Computed values

DFT (r2SCAN) gives K2TlInO4 (R-3m) a mean atomic volume of 15.1 Å3/atom.